PBE0-D3(BJ)/SMD//B3LYP-D4 run on wet-etch step in which aqueous OH⁻ breaks the Si-O bond of the SiO₂ cluster model SiF₃-OSiF₃, 3 extra explicit H2O, [etchant] = 1 M, associative pathway (remark: this method missed its lab check) finished: free energy of activation ΔG_act (25 °C, max. rise from reactants or any prior minimum) = 43.7 kJ mol⁻¹, log10 of the reaction rate per bond in 1/s from the Eyring equation at 25 °C with 1 M etchant = 5.1
PBE0-D3(BJ)/SMD//B3LYP-D4 run on SiGe etching by aqueous OH⁻ plus N(CH₃)₄⁺ (cluster SiH₂(OH)-GeH₃, Si-Ge bond broken), associative reaction path, 1 M etchant as a preformed complex, 3 added explicit waters (remark: this method missed its lab check; ωB97M-V's barriers for Ge and SiGe are far above those from measured etch rates) finished: free energy of activation ΔG_act (25 °C, max. rise from reactants or any prior minimum) = 51.7 kJ mol⁻¹, log10 of the pseudo-first-order Eyring rate constant per bond in s⁻¹ at 25 °C and 1 mol/L preassociated etchant = 3.7
r2SCAN-D4/SMD//B3LYP-D4 run on aqueous-phase H₂O₂ oxidation of the Ge-H bond in the Ge(GeH₃)(OH)₂-H cluster model of Ge, explicit solvation by 3 further H2O, 1 mol/L etchant, a pathway other than the lowest identified, oxidation proceeding in one step (remark: this method missed its lab check; ωB97M-V's barriers for Ge and SiGe are far above those from measured etch rates) finished: free energy of activation ΔG_act (25 °C, max. rise from reactants or any prior minimum) = 82.2 kJ mol⁻¹
ωB97M-V/SMD//B3LYP-D4 run on HO₂⁻ attack on the Ti-N bond of TiF₃-NHTi(OH)₃ in water, with the O-O bond of HO₂⁻ kept intact (cluster model of an oxidised Ti nitride surface), 1 M etchant, 3 more waters treated explicitly, bond from the metal to the incoming group forms first (remark: this method missed its lab check; the metal has fewer neighbors than in many solids, so may react far more easily than its film; the metal may hold too few waters; ωB97M-V's barriers on metals are below measured ones; forms with a further bridge, which can be much lower, were left out) finished: free energy of activation ΔG_act (25 °C, max. rise from reactants or any prior minimum) = 33.8 kJ mol⁻¹, log10 of the reaction rate per bond in 1/s from the Eyring equation at 25 °C with 1 M etchant = 6.9